vdW-DF gives hafnium substituting for niobium (site 2 of 2) in PtTiNb2S8 (#156) (substituted fraction x = 1/8) (remark: doubtful: it includes the strain energy of another functional's geometry) a substitution energy of -1.5 eV.

HSE06 gives the (100) surface of Rb2MgClBr3 (#71) (5.0 Å thick film) an ionization potential of 6.6 eV.

r2SCAN predicts that the (010) surface of La6P5S (C2/m) (6.3 Å film) has a work function of 3.1 eV.

r2SCAN predicts that Al2Se2Te (Immm) has a bulk modulus of 53 GPa.

LDA gives a sheet of Janus SnSSe (P3m1) (1 layer) (remark: doubtful) an electron affinity of 5.7 eV.

PBEsol predicts that NbRuAu (Cmcm) has a lowest optical phonon at the zone centre (negative if imaginary) of 72.13 cm⁻¹.

rev-vdW-DF2 gives silver substituting for tin in Cu2ZnSnS4 (copper zinc tin sulfide) (#82) (substituted fraction x = 1/4) a calculated gap between filled and empty levels of 0.000 eV.

HSE06+D3 predicts that an atomically thin sheet of ScTaS4 (#10) (layer count 3) has a cleavage energy of 0.3 J/m².

HSE06 predicts that TiAlN (#119) has a density of states within about 0.2 eV of the Fermi level of 0.418 states/eV per atom.

HSE06 gives the (100) surface of ordered PbS0.75Se0.25 (#11) (7.9 Å thick film) a calculated band gap of 1.8 eV.

HSE06 predicts that Ti3TaN (#221) has a density of states within about 0.4 eV of the Fermi level of 0.421 states/eV per atom.

SevenNet-0 (machine-learned potential) gives the (001) surface of Pb3S2Se (#71) (12.7 Å thick film) a surface energy of 0.3 J/m².

HISS gives the (110) surface of NiTeO4 (Imma) (6.4 Å film) (remark: not the ground state) an electron affinity of 5.4 eV.

HSE06 gives Pb substituting for Al in CrAlF6 (R-3) (1 in 4) a calculated widest gap near the Fermi level of 2.519 eV, a calculated gap between filled and empty levels of 1.370 eV, a net spin moment of the cell of 11 μB and a largest spin moment on one atom of 2.851 μB.

PBEsol gives a (100) surface slab of Fe5Pt5Pd2 (~12 Å thick, indexed on the ordered crystal's axes, outermost Fe replaced by Mn) a density of states within about 0.2 eV of the Fermi level of 0.874 states/eV per atom, a spin polarisation near the Fermi level of -35.39 % and a largest spin moment on one atom of 3.883 μB.

mBEEF predicts that a neutral Cu-on-P antisite in YCuP (P63/mmc) (24-atom cell) has a density of states within about 0.4 eV of the Fermi level of 0.532 states/eV per atom.

SevenNet-0 (machine-learned potential) predicts that the (100) surface of LaIrGe2Si (#107) (8.8 Å thick film) has a surface energy of 0.8 J/m².

r²SCAN+SOC predicts that LaPdGeP (#129) has a density of states within about 0.2 eV of the Fermi level of 0.453 states/eV per atom.

r2SCAN gives a neutral Ga vacancy (site 3 of 4) in Ga2PAs (Pmc21) (32-atom cell, from the pure elements) a defect formation energy of 3.8 eV.

TM predicts that CePtSi (I41md) has a density of states within about 0.2 eV of the Fermi level of 1.694 states/eV per atom.

r²SCAN+SOC predicts that Mo2Rh2Pt5 (C2/m) has a density of states within about 0.2 eV of the Fermi level of 0.834 states/eV per atom.

LDA gives PdNiCu2 (#166) a density of states within about 0.2 eV of the Fermi level of 0.723 states/eV per atom, a mean Fermi velocity of 4.127 10⁵ m/s and a largest spin moment on one atom of 0.000 μB.

r2SCAN gives Zn substituting for Co in CoAsO4 (Pnc2) (1 in 4) a calculated widest gap near the Fermi level of 0.764 eV and a calculated gap between filled and empty levels of 0.000 eV.

HSE06 gives Ca2Mg2CuP3 (P63/mmc) a calculated widest gap near the Fermi level of 1.165 eV and a calculated gap between filled and empty levels of 1.165 eV.